formula; symmetry; system; method; result
monoclinic Al3 Nb2 Ru6 Ti1; C2/m; Ga_{Al} (site 2 of 2), on 1 of 6 sublattice sites; r²SCAN; "lattice constant a 7.493 Å; lattice constant b 12.99 Å; lattice constant c 4.329 Å; mean distance from the doped site to its 8 nearest neighbours 2.661 Å; change in volume per atom 0.045 %"
orthorhombic BeSiN₂; Pna2₁; Se_{N} (site 2 of 2), on 1 of 32 sublattice sites; HSE06; "lattice constant a 4.996 Å; lattice constant b 5.782 Å; lattice constant c 4.714 Å; mean distance from the doped site to its 4 nearest neighbours 2.149 Å; change in volume per atom 2.783 %"